Simulation summary

When neutral V$_\text{Al}$ (next to 6 Al, 3 Ga and 3 Zn) in Zn$_2$Ga$_2$Al$_3$ (P$\bar{1}$) (28 atoms per supercell) is calculated with LDA, the electronic DOS in a window of about ±0.4 eV centered on the Fermi energy is 0.373 states/eV per atom.
When Mg2CoAl3 (P63/mmc) is calculated with WC, the electronic DOS in a window of about ±0.4 eV centered on the Fermi energy is 0.507 states/eV per atom.
When A15 Nb$_3$Rh is calculated with r2SCAN, the electronic DOS in a window of about ±0.4 eV centered on the Fermi energy is 0.821 states/eV per atom.
We ran PBEsol on Pt$_\text{Pd}$ in LaPdGa (P$\bar{6}$m2) (5.56% Pt doping) and found that its electronic DOS in a window of about ±0.4 eV centered on the Fermi energy is 0.779 states/eV per atom.
We ran TASK on Sr$_3$AlO (Pm$\bar{3}$m) and found that its electronic DOS in a window of about ±0.4 eV centered on the Fermi energy is 0.612 states/eV per atom.
When Sr2RuZnO6 (C2/m) is calculated with r²SCAN+D3(BJ), the electronic DOS in a window of about ±0.4 eV centered on the Fermi energy is 0.326 states/eV per atom, the DOS spin polarization near E$_F$ is 96.26 % and the maximum local spin moment is 1.205 μB.
When Ag$_\text{Pd}$ (site 2 of 3) in Hf$_4$RhPd$_3$ (Pm) (1 in every 12 substituted) is calculated with PBEsol, the electronic DOS in a window of about ±0.4 eV centered on the Fermi energy is 0.774 states/eV per atom.
When bcc vanadium is calculated with TM, the electronic DOS in a window of about ±0.4 eV centered on the Fermi energy is 1.644 states/eV per atom.
When Cd$_\text{Pt}$ (next to 3 Pt and 3 Te) in mitrofanovite Pt$_3$Te$_4$ (1 in every 12 substituted) is calculated with optB88-vdW, the electronic DOS in a window of about ±0.4 eV centered on the Fermi energy is 0.362 states/eV per atom.
When Ta$_\text{Hf}$ in ordered Hf$_{0.25}$Zr$_{0.25}$Ti$_{0.5}$N (R$\bar{3}$m) (1 in every 4 substituted) is calculated with r2SCAN, the electronic DOS in a window of about ±0.4 eV centered on the Fermi energy is 0.383 states/eV per atom.
We ran r2SCAN on Ta substituting for Hf in HfSb2 (I4/mcm) (1 in 8) and found that its electronic DOS in a window of about ±0.4 eV centered on the Fermi energy is 0.334 states/eV per atom.
When ZrPdAl$_5$ (P4/mmm) is calculated with vdW-DF3-opt1, the electronic DOS in a window of about ±0.4 eV centered on the Fermi energy is 0.392 states/eV per atom.
When Y$_5$ScAs$_3$Te$_3$ (Cm) is calculated with r²SCAN+D3(BJ)-ATM+SOC, the electronic DOS in a window of about ±0.4 eV centered on the Fermi energy is 0.391 states/eV per atom.
When a neutral Y-on-Pt antisite in YPt2Al3 (P-3m1) (54-atom cell) is calculated with r²SCAN+D3(BJ), the electronic DOS in a window of about ±0.4 eV centered on the Fermi energy is 0.346 states/eV per atom.
We ran r²SCAN+rVV10 on Co$_\text{Ni}$ in L21 VNi$_2$Al (1 in every 16 substituted) and found that its electronic DOS in a window of about ±0.4 eV centered on the Fermi energy is 0.879 states/eV per atom, its DOS spin polarization near E$_F$ is 0.89 % and its maximum local spin moment is 1.443 μB.
When Ag substituting for Pd in ScPd (Pm-3m) (6.25% Ag) is calculated with EV93, the electronic DOS in a window of about ±0.4 eV centered on the Fermi energy is 0.738 states/eV per atom.
When ordered Fe$_2$CoSi$_{0.25}$Ge$_{0.75}$ (P$\bar{4}$3m) is calculated with PBEsol, the electronic DOS in a window of about ±0.4 eV centered on the Fermi energy is 0.629 states/eV per atom, the DOS spin polarization near E$_F$ is 2.42 %, the maximum local spin moment is 2.706 μB and the ΔH$_{mix}$ relative to Fe$_2$CoGe (F$\bar{4}$3m) and Fe$_2$CoSi (F$\bar{4}$3m) is 1.582 meV per atom.
When Ge$_\text{In}$ in Pt$_7$In (Fm$\bar{3}$m) (1 in every 4 substituted) is calculated with HSE06, the electronic DOS in a window of about ±0.4 eV centered on the Fermi energy is 0.790 states/eV per atom.
We ran AM05 on UCu5 (F-43m) and found that its electronic DOS in a window of about ±0.4 eV centered on the Fermi energy is 2.483 states/eV per atom.
When Mn substituting for Ni in V6IrNi (Pm-3) (1 in 4) is calculated with HSE06, the electronic DOS in a window of about ±0.4 eV centered on the Fermi energy is 0.559 states/eV per atom.
We ran r²SCAN+SOC on Pd$_\text{Au}$ in Au$_2$Cu$_{13}$ (P$\bar{1}$) (1 in every 4 substituted) and found that its electronic DOS in a window of about ±0.4 eV centered on the Fermi energy is 0.290 states/eV per atom.
When Nb$_2$Si (I4/mcm) is calculated with vdW-DF-cx, the electronic DOS in a window of about ±0.4 eV centered on the Fermi energy is 0.722 states/eV per atom.
When TiSn$_3$S$_4$Te$_4$ (C2/m) is calculated with PBEsol, the electronic DOS in a window of about ±0.4 eV centered on the Fermi energy is 0.377 states/eV per atom.
We ran r²SCAN+SOC on Te$_\text{S}$ (site 3 of 4) in In$_5$S$_7$ (C2/m) (1 in every 21 substituted) and found that its electronic DOS in a window of about ±0.4 eV centered on the Fermi energy is 0.153 states/eV per atom.
We ran HSE06 on Ca$_2$Mg$_{25}$Sc$_{18}$Ru$_9$ (Cm) (near configuration) and found that its electronic DOS in a window of about ±0.4 eV centered on the Fermi energy is 0.347 states/eV per atom.
We ran PBEsol on F substituting for C (site 2 of 2) in Ta4AlC3 (P63/mmc) (4.17% F) and found that its electronic DOS in a window of about ±0.4 eV centered on the Fermi energy is 0.318 states/eV per atom.
When Ca substituting for La in MgLa2Si2 (P4/mbm) (1 in 12) is calculated with BEEF-vdW, the electronic DOS in a window of about ±0.4 eV centered on the Fermi energy is 0.456 states/eV per atom.
We ran HISS on Y$_4$GeBi$_2$Te (P2/m) and found that its electronic DOS in a window of about ±0.4 eV centered on the Fermi energy is 0.124 states/eV per atom.
When Mo$_2$RuNi (P4/mmm) is calculated with r2SCAN, the electronic DOS in a window of about ±0.4 eV centered on the Fermi energy is 0.642 states/eV per atom.
When Hg$_\text{Al}$ in Pt$_7$Al (Fm$\bar{3}$m) (1 in every 4 substituted) is calculated with r²SCAN+SOC, the electronic DOS in a window of about ±0.4 eV centered on the Fermi energy is 0.913 states/eV per atom.
We ran r²SCAN+rVV10 on Co$_\text{Pt}$ (next to 4 Cu and 8 Pt) in WPt$_6$Cu (P4/mmm) (1 in every 24 substituted) and found that its electronic DOS in a window of about ±0.4 eV centered on the Fermi energy is 0.604 states/eV per atom, its DOS spin polarization near E$_F$ is -5.71 %, its total spin moment per cell is 2.744 μB and its maximum local spin moment is 2.269 μB.
When a neutral Sn-on-Se antisite in AgSn2TeSe3 (R-3m) (28-atom cell) is calculated with PBEsol, the electronic DOS in a window of about ±0.4 eV centered on the Fermi energy is 0.339 states/eV per atom.